Cu$_3$AgAu$_4$ (Pmma); DFT-r2SCAN; imaginary part of the dielectric constant due to interband transitions at 3 eV: 7.5; imaginary part of the dielectric constant due to interband transitions at 5 eV: 4.3
Ca$_2$EuRuO$_6$ (Pc); DFT-HSE06; calculated band gap: 2.48 eV
Y$_5$Co$_2$Zn (I4/mcm); DFT-r2SCAN; single-crystal elastic constant C11: 66.9 GPa; single-crystal elastic constant C12: 52.0 GPa; single-crystal elastic constant C13: 45.2 GPa; single-crystal elastic constant C33: 58.2 GPa; single-crystal elastic constant C44: 24.6 GPa; single-crystal elastic constant C66: 22.5 GPa
LaPdAgSi$_2$ (I$\bar{4}$m2); DFT-r2SCAN; enthalpy of formation: -0.71 eV atom⁻¹
Rb₃NaU₂S₆ (C2/m); r2SCAN+rVV10; saturation magnetic polarisation J$_s$: 0.14 T; spin polarisation at the Fermi level: 100 %
Sc$_4$Pt$_3$Ga (R$\bar{3}$m); DFT-r2SCAN; real part ε$_1$ of the complex permittivity for 633 nm light: -3.8; imaginary part of the dielectric function at 633 nm: 7.7
ReTeS (F-43m); DFT-r2SCAN; n(S 3p) per atom summed over filled states: 4.2; occupied S 3p band center relative to the valence band maximum: -5.67 eV
K$_6$MgH$_8$ (Fm$\bar{3}$m); r2SCAN shifted to the HSE06 gap; long-wavelength limit of the optical refractive index n$_∞$: 1.59; electronic dielectric constant: 2.52; refractive index at 589 nm: 1.63; Abbe number (ν$_d$): 17; optical absorption edge at 1 μm⁻¹ (direct transitions only): 3.79 eV; calculated absorption onset energy minus bandgap: 0.44 eV
Cd2CoNpO6 (P21/c); r2SCAN+U; conduction-band density-of-states effective mass: 5.2 mₑ; conduction-band effective DOS at 300 K: 3e+20 cm^-3; CB1–CB2 separation within the CBM spin channel: 0.00 eV; energy distance to the bottom of the conduction band of opposite spin: 0.17 eV; m$_h$*: 2.7 mₑ; valence band DOS mass: 1.6 mₑ
α-nickel monosulfide (P6$_3$/mmc); DFT-r2SCAN; single-crystal elastic constant C11: 194 GPa; single-crystal elastic constant C12: 79.9 GPa; single-crystal elastic constant C13: 72.6 GPa; single-crystal elastic constant C33: 180 GPa; single-crystal elastic constant C44: 43.5 GPa
TeBr2 (P1); r2SCAN+rVV10; energy above hull (E$_{hull}$): 33 meV atom⁻¹; energy of cohesion: 2.13 eV atom⁻¹; ρ$_{calc}$: 4.81 g/cm^3; DFT+SOC formation energy: -0.300 eV atom⁻¹; vs lab value: TeBr2 (phase not stated): density = 5.24 g/cm³
ErWB$_4$ (Pbam); GW (G₀W₀@HSE06) (remark: 4f levels left out); calculated minimum direct band gap: 0.60 eV; QP renormalization factor Z$_{VBM}$: 0.78; quasiparticle weight at the conduction band minimum: 0.79; calculated SOC-corrected band gap: 0.48 eV; calculated lowest direct energy gap with spin–orbit effects: 0.61 eV
C34H44 (P-1); r2SCAN+rVV10; electron effective mass m*: 6.40 mₑ
TiIn$_3$ (I4/mmm); DFT-r2SCAN (remark: metallic, and in good metals electrons carry most of the heat); electronic part of the thermal conductivity at 300 K derived from the electrical resistivity via the W–F law: 43 W m⁻¹ K⁻¹; Pugh's ductility index (B/G): 1.77; longitudinal elastic wave velocity (v$_l$): 4.33 km/s; transverse elastic wave velocity v$_t$: 2.46 km/s; mean sound speed: 2.73 km/s; Θ$_D$: 295 K; minimum lattice thermal conductivity κ$_{min}$: 0.68 W m⁻¹ K⁻¹
Li$_4$Mn$_3$Sb(PO$_4$)$_4$ (P1); r2SCAN+U; conduction-band density-of-states effective mass: 5.2 mₑ; conduction-band effective DOS at 300 K: 3e+20 cm^-3; CB1–CB2 separation within the CBM spin channel: 1.52 eV; energy distance to the bottom of the conduction band of opposite spin: 1.20 eV; m$_h$*: 7.9 mₑ; valence band DOS mass: 4.0 mₑ
La$_3$AuIn$_3$Ge$_2$ (P$\bar{6}$2m); DFT-r2SCAN; optical reflectivity R at 450 nm: 58 %; optical reflectivity R at 550 nm: 56 %; optical reflectivity R at 633 nm: 54 %; optical reflectivity R at 650 nm: 55 %